Calculated properties

r2SCAN+rVV10 run on Sn3Se2S2 in C2/m, No. 12, temperature: 300 K finished: lattice contribution to the thermal conductivity along a within one grain of size 100 nm = 0.98 W m⁻¹ K⁻¹, single-grain lattice thermal conductivity κl (b axis, 100 nm grain) = 3.4 W m⁻¹ K⁻¹, phonon thermal conductivity in the c direction inside one 100 nm grain = 0.77 W m⁻¹ K⁻¹
r2SCAN+rVV10 run on KBiGeS4 in P2_1/c, No. 14 (remark: without LO-TO splitting) finished: highest phonon wavenumber at q = 0 (without LO–TO splitting) = 417 cm⁻¹
r2SCAN+rVV10 and r2SCAN run on ScSbSe3 in R3m finished: second-order elastic constant C11 = 94.0 GPa, second-order elastic constant C12 = 29.0 GPa, second-order elastic constant C13 = 16.7 GPa, second-order elastic constant C33 = 49.1 GPa, second-order elastic constant C44 = 17.1 GPa, second-order elastic constant C14 = -6.1 GPa
DFT-r2SCAN run on milotaite (PdSbSe) finished: critical temperature for superconductivity with Coulomb parameter μ* = 0.10 = 0.88 K, critical temperature for superconductivity with Coulomb parameter μ* = 0.16 = 0.15 K